BSi2P in I-42d by DFT (LDA) (remark: doubtful: the gap is so narrow that the bands may be inverted) → effective mass of electrons 0.30 m₀
F1 Li2 Rb1 Te1 in P4/mmm by DFT (PBEsol) → effective mass of electrons 0.29 m₀